Calculated properties

Within HSE06 (partly with r²SCAN force constants) + T-matrix and Boltzmann transport, S substituting for C (S_{C}) in 3C-carborundum (charge +2, no free-carrier scattering, 1e20 defects/cm³, 300 K, relaxation-time approximation) (remark: the same calculation in r2SCAN missed its lab check on dopants that give free carriers; the defect's scattering is probably a little low; may not be converged in the phonon mesh) is found to have a vibrational frequency below which modes carry 50% of the phonon heat flux of 3.8 THz and a phonon mean free path (MFP) at which cumulative κ reaches 50% of the total of 1100 nm.

Within PBEsol (partly with r²SCAN force constants) + T-matrix and Boltzmann transport, Ti substituting for Ga (Ti_{Ga}) in rhombohedral ZnInGaO4 (IGZO) (R3m, rhombohedral) (ordered model, charge +1, no free-carrier scattering, 1e20 defects/cm³, 300 K, relaxation-time approximation) (remark: the same calculation in r2SCAN missed its lab check on dopants that give free carriers; the defect's scattering is probably a little low; the real, disordered material conducts heat much less well) is found to have a vibrational frequency below which modes carry 50% of the phonon heat flux of 1.7 THz and a phonon mean free path (MFP) at which cumulative κ reaches 50% of the total of 180 nm.